At the rev-vdW-DF2//r2SCAN+rVV10 level, the reaction SiCl4(g) + H* → SiCl3* + HCl(g) (exchange with a surface group; the two bonds swap partners) at a surface Ge atom on (111) face of germanium capped with hydrogen atoms (1.25 nm² supercell) (remark: not checked against measurements) shows an activation barrier relative to the adsorbed state of 2.02 eV, a TS energy vs. separated reactants of 1.78 eV, a reverse barrier from the adsorbed products of 1.70 eV and an overall barrier height, largest energy difference between any state and a later, higher one, counting desorption of 2.02 eV. According to RPBE//r2SCAN+rVV10, the reaction Al (second layer) + Si (top layer) → Al (top layer) + Si (second layer) (direct exchange between the top two layers; the two bonded atoms swap places directly, with no adatom or vacancy to help) on clean silicon (001) 2×1 surface under an equibiaxial in-plane strain of +3.0% (2.51 nm² supercell) (remark: not checked against measurements; a bare dimer is flat rather than buckled in some state; its electronic state is in doubt; on this stretched face a flat dimer may be lower) has an Ea from an intermediate of 1.57 eV and an activation energy of the reverse reaction of 1.89 eV. At the HSE06-D3(BJ)//r2SCAN+rVV10 level, the reaction BuSH → SBu* + H* (by S-H scission; BuSH = butanethiol) on non-crystalline HfO2 with an areal fluorine density of 6.7 atoms nm⁻² (surface cell area 1.19 nm²) (remark: r2SCAN+rVV10 missed its lab check on barriers; includes a rearrangement of the surface; one patch of a glass that a learned potential made; the slab has a lower form) shows an activation energy from the adsorbed state of 0.80 eV. At the r2SCAN+rVV10 level, the reaction SiCl3CH3(g) → SiCl2CH3* + Cl* (dissociative adsorption) at two neighbouring top atoms (bare C and bare C) on otherwise H-covered 4H-SiC(000-1) (0.98 nm² cell) (remark: this method missed its lab check on barriers; a spin crossing wasn't calculated) shows an activation barrier relative to the adsorbed state of 1.10 eV, a TS energy vs. separated reactants of 0.67 eV, an activation energy of the reverse reaction of 3.04 eV and an overall energy barrier (largest rise from any state to a later one) of 1.10 eV. At the optB88-vdW//r2SCAN+rVV10 level, the reaction HfCp2Cl2 → C10H9Cl2Hf* + H* (by C-H scission, with the H going to the surface's N; HfCp2Cl2 = dichlorobis(cyclopentadienyl)hafnium) on clean TiN(100) (surface cell area 1.16 nm²) (remark: r2SCAN+rVV10 missed its lab check on barriers) shows an activation energy from the adsorbed state of 0.89 eV and an apparent activation energy relative to the separated reactants of -0.35 eV. At the RPBE//r2SCAN+rVV10 level, the reaction TiCl3* → TiCl2* + Cl* (further dissociation; following TiCl4 → TiCl3* + Cl*; the grafted Ti is bonded to three Mo of the surface) on bare Mo(110) (1.12 nm² cell) (remark: not checked against measurements) shows an activation barrier of 0.01 eV and an activation energy of the reverse reaction of 0.02 eV. At the HSE06-D3(BJ)//r2SCAN+rVV10 level, the reaction SiCl4 → SiCl3* + Cl* (opening one of the surface's Si-Si bonds) on Si(100)-(2×1), with one Cl on each dimer atom (1.18 nm² cell) (remark: r2SCAN+rVV10 missed its lab check on barriers) shows an activation energy from the adsorbed state of 3.78 eV and an apparent activation energy relative to the separated reactants of 3.43 eV. According to RPBE//r2SCAN+rVV10, the reaction SiCl3* → SiCl2* + Cl* (decomposition of an adsorbed fragment; the group's Cl moves to a surface Si atom that is two bonds from its site, and its Si atom bonds to a surface Ge atom that is two bonds from its site) at the two atoms of one dimer (Si-SiCl3 and Si-Cl) on otherwise clean Si0.5Ge0.5(001)-2×1, strained to the lattice of Si (−2.0%) (2.36 nm² cell) (remark: r2SCAN+rVV10 missed its lab check on barriers; a state with two lone dangling bonds may have a lower, spin-polarized form; one random arrangement of the alloy; the reference surface relaxed to a lower form) has an activation barrier of 0.70 eV and an activation energy of the reverse reaction of 0.49 eV. At the r2SCAN on r2SCAN+rVV10 geometries level, the reaction P=O + NH3 → P(NH2)-OH of one molecule with one P=O bond in phosphorus-doped oxide (PSG) with 1 P per 8 Si (Si32P4O74 cell) (one typical 1.46 Å bond, attacked P center with r_P–O = 1.46/1.55/1.57/1.58 Å, O of P=O coordinated by 1 P) (remark: barely checked against measurements; the glass is a bond-switching model; other bonds change too; probably about 0.2 eV too low, to judge by coupled cluster on molecules; includes the molecule's move from another atom, where it may react more easily) shows an Ea (from the molecule's lowest state next to the bond) of 1.66 eV. At the ωB97M-V//r2SCAN+rVV10 level, the etch step (*N)2(*NH)Si(NH2) + HF(g) + NH3(g) → (*N)2SiF(NH2)···*NH2 + NH3(g) (HF adding across the Si-N back bond (to *NH), with NH3 as the proton's relay) on Si3N4(0001) (β phase) covered by NH2 at 6.0 per nm² and NH at 6.0 per nm² (1.50 nm² supercell) (remark: r2SCAN+rVV10 missed its lab check on barriers; a lower path may exist) shows an activation barrier relative to the adsorbed state of 1.61 eV, an ETS relative to the separated reactants of 0.50 eV, an Ea,rev (from an intermediate) of 0.89 eV and a maximum energy climb along the path through desorption, from any state to a later one of 1.61 eV. At the HSE06-D3(BJ)//r2SCAN+rVV10 level, the reaction O-H* + SiPh(OMe)3 → O-SiPh(OMe)2* + MeOH (first ligand exchange) on hydroxylated α-Al2O3(0001), with 15.3 bridging OH per nm² (1.37 nm² cell) (remark: r2SCAN+rVV10 missed its lab check on barriers; a higher saddle may lie on the way) shows an activation barrier relative to the adsorbed state of 1.36 eV, a TS energy vs. separated reactants of 0.10 eV, a reverse barrier from the adsorbed products of 1.63 eV and an overall barrier height, largest energy difference between any state and a later, higher one, counting desorption of 1.36 eV. At the HSE06-D3(BJ)//r2SCAN+rVV10 level, the reaction MoO2Cl* + H2 → MoHOCl(OH)* on amorphous MoO3 with 4.1 OH per nm² (a model of molybdenum's native oxide), carrying the product of O-H* + MoO2Cl2 → O-MoO2Cl* + HCl (surface cell area 1.46 nm²) (remark: not checked against measurements; one patch of a glass that a learned potential made; the precursor's own reaction is doubtful) shows an activation energy from the adsorbed state of 1.53 eV, an apparent activation energy relative to the separated reactants of 1.49 eV and a ΔE_rxn (separated reactants → adsorbed products) of 0.10 eV. According to r2SCAN+rVV10, the etch step *CuBr + *Br → CuBr2(g) (the Cu is an adatom, and takes Br from the terrace) on Cu(100) with 1.0×10¹⁴ cm⁻² Br adsorbed on the terrace (1.01 nm² supercell) (remark: not checked against measurements; a higher saddle may lie on the way) has an activation barrier of 0.17 eV and a reverse barrier from the adsorbed products of 0.08 eV. At the r2SCAN on r2SCAN+rVV10 geometries level, the reaction Si-N + H2S → Si-SH + H-N of one molecule with one Si-N bond in amorphous SiN:H network in which H makes up 20% of the atoms (Si44N62H26 cell) (on average for 3 bonds taken as representative) (remark: barely checked against measurements; the glass is a bond-switching model; probably about 0.2 eV too low, to judge by coupled cluster on molecules; many such bonds gave no path; at some sites the attacked bond doesn't fully break; at some sites a higher saddle may lie on the way) shows an Ea (from the molecule's lowest state next to the bond) of 2.09 eV. According to r2SCAN+rVV10, the reaction BH3(g) → BH2* + H* (dissociative adsorption) at the two atoms of one dimer (bare Si and bare Si) on clean Si0.25Ge0.75(001)-2×1, strained to the lattice of Si (−3.0%) (2.36 nm² cell) (remark: this method missed its lab check on barriers; one random arrangement of the alloy) has an activation barrier relative to the adsorbed state of 0.08 eV, a TS energy vs. separated reactants of -2.03 eV and an activation energy of the reverse reaction of 0.04 eV. According to HSE06-D3(BJ)//r2SCAN+rVV10 with a ωB97M-V cluster correction, the reaction O-MoCl3(OH)* + H2O → O-MoCl2(OH)2* + HCl (co-reactant's ligand exchange; following O-H* + MoCl5 → O-MoCl4* + HCl and then O-MoCl4* + H2O → O-MoCl3(OH)* + HCl; the grafted Mo is bonded to one O of the surface) on silanol-terminated SiO2(101) in the α-cristobalite structure, αOH = 4.9 OH/nm² (single silanols only) (1.63 nm² supercell) (remark: r2SCAN+rVV10 missed its lab check on barriers) has an activation barrier relative to the adsorbed state of 1.02 eV, a TS energy vs. separated reactants of -0.04 eV, a reverse barrier from the adsorbed products of 0.26 eV and an overall barrier height, largest energy difference between any state and a later, higher one, counting desorption of 1.26 eV.